DFT results

With r2SCAN, we obtain for an In atom (bonded to 5 O; to 4 O without the defect; 3.25 Å from the defect) at an O vacancy holding one H (charge -1; as H on metal; the missing O was bonded to 3 In; nearest metals In at 1.7 Å, In at 1.9 Å, In at 2.2 Å, In at 3.3 Å and In at 3.7 Å) in In₂O₃ (amorphous) (remark: not checked against measurements; a learned potential made the glass; the structure isn't a minimum in HSE06; it may ionize in a larger cell; metals trap two of the electrons, and in HSE06 such forms are almost never as stable as charge +1; without the cell's charged background, about 0.2 eV higher per unit of positive charge; with the core hole its sign may differ) an initial-state chemical shift of the In 1s binding energy from its mean in the defect-free film of 0.19 eV and an In 1s binding energy shift in the initial-state approximation, relative to the same atom without the defect of -0.01 eV.
With r2SCAN, we obtain for R-3c α-Ga₂O₃ with 1.56% Ta_Ga (Ta concentration 6.5×10²⁰ cm⁻³) (periodic array of neutral dopants, at the undoped r2SCAN lattice, site symmetry 1, no spin-orbit coupling) (remark: not checked against measurements; another form is close in energy, and other methods may prefer it; one dopant per cell can't show mixed charge states) a number of conduction electrons per impurity atom of 1.
Calculations on the reaction O(surface) + 2 HF(g) → 2 F(surface) + H2O(g) on (0001)-oriented α-quartz SiO₂ with 2 F in place of each of 4.9 O atoms per nm² of its originally bare, siloxane-bridged surface (1.44 nm² cell) with RPBE//r2SCAN+rVV10 (remark: not checked against measurements; a rebuilt layer, which a real surface needn't reach) yield a mean energy change of the reaction on going from 3.5 nm⁻² to this coverage of -1.20 eV.
Calculations on Be_i at the mixed-type threading dislocation (b = a+c) in AlN in P6₃mc (Burgers vector 1/3⟨11-23⟩, line along [0001], glide plane (1-100), lowest core structure found, one defect per 10.0 Å of line) with r2SCAN (remark: not checked against measurements) yield an ε(+2/0) − E_VBM,bulk at the core of 1.93 eV, an ε(0/-2) − E_VBM,bulk at the core of 3.40 eV, a charge transition level ε(+2/+1) in the bulk, relative to the VBM of 3.00 eV and a charge transition level ε(+1/0) in the bulk, relative to the VBM of 3.88 eV.